According to rev-vdW-DF2, the band of the bend of NH bonded to two Si (one mode per cell) at the reacting site after the step N-H* + SiMe3(NMe2) → N-SiMe3* + HNMe2 on NH2-terminated α-cristobalite SiO2(101) (4.9 NH2/nm²) (supercell cross-section 1.6 nm²) (remark: not checked against measurements; one of several forms of this termination; the product may have lower forms) has an infrared intensity (per cell, field normal to the surface) of 89 km/mol.
At the r2SCAN+rVV10 level, the band of the antisymmetric N-H stretch of weakly hydrogen-bonded NH2 bonded to Si (2 modes per cell) at the reacting site after the step N-MoF5* + N2H4 → N-MoF4(NHNH2)* + HF (earlier: MoF6 binds at N-H and loses F as HF; one surface proton had also moved) on β-phase Si3N4 (0001) surface with areal densities of 6.0 NH2/nm² and 6.0 NH/nm² (supercell cross-section 1.5 nm²) (remark: not checked against measurements; the product may have lower forms) shows an infrared intensity (per cell, field normal to the surface) of 3.8 km/mol.
According to r2SCAN+rVV10, the band of the bend of SiH bonded to three Si (2 modes per cell) at the reacting site after the step GeH4(g) → GeH3* + H* (at two neighbouring top atoms (bare Si and bare Si)) on Si(111) slab with H atoms on the remaining surface sites (supercell cross-section 1.2 nm²) (remark: not checked against measurements; this method's intensities are noisy on Si and Ge, and weak ones by twofold or more; the product may have lower forms) has an infrared intensity (per cell, field normal to the surface) of 0.0 km/mol.
According to PBEsol, the band of the Si-H stretch of SiH bonded to Ge and two Si (mixed with the Si-H stretch of SiH bonded to two Ge and Si; one mode per cell) on (2×1)-reconstructed Si0.5Ge0.5(100) surface with each dimer atom capped by a single H (supercell cross-section 1.2 nm²) (remark: not checked against measurements; one random arrangement of the alloy) has an infrared intensity (per cell, field normal to the surface) of 3.3 km/mol.
According to rev-vdW-DF2, the band of the wag of NH2 bonded to Al (mixed with the torsion of NH2 bonded to Al; motion of the slab's own bonds; the 3rd highest in wavenumber of 3 such; 6 modes per cell) on AlN(0001) with 0.75 ML NH2 and 0.25 ML NH3 on the top-layer Al atoms (supercell cross-section 1.0 nm²) (remark: not checked against measurements; the slab has an unscreened polarization field) has an infrared intensity (per cell, field normal to the surface) of 2.1 km/mol.
According to rev-vdW-DF2, the band of the O-H stretch of hydrogen-bonded OH bonded to two Al (the higher in wavenumber of 2 such; one mode per cell) at the reacting site after the step O-H* + MoCl5 → O-MoCl4* + HCl on hydroxylated α-Al2O3(0001) slab bearing 15.3 bridging OH per square nanometer of surface (supercell cross-section 1.4 nm²) (remark: not checked against measurements; the product may have lower forms) has an infrared intensity (per cell, field normal to the surface) of 11 km/mol.